First-principles data

Formula, System, Theory, Remark, A_iso(¹¹⁵In) [MHz], Smallest-magnitude principal value of the ¹¹⁵In hyperfine tensor [MHz], ¹¹⁵In hyperfine coupling tensor principal component (intermediate in magnitude) [MHz], Principal hyperfine parameter A_ii of ¹¹⁵In (largest in magnitude) [MHz]
low-density amorphous InGaZnO₄ (5.53 g/cm³), "In atom (neighbours O at 2.13, 2.14, 2.18, 2.23, 2.24 and 2.26 Å; nearest metal Ga at 3.04 Å; 4.94 Å from the defect) at an O vacancy (charge +1; the missing O was bonded to 2 In and 1 Ga; nearest metals Ga at 1.8 Å, In at 2.4 Å, In at 3.0 Å, Zn at 3.1 Å and In at 3.4 Å)", LAK on r2SCAN geometries, not checked against measurements; a learned potential made the glass; it may ionize in a larger cell; the isotropic part lacks core polarization; this form is never the stable one in HSE06, 120, 116, 117, 127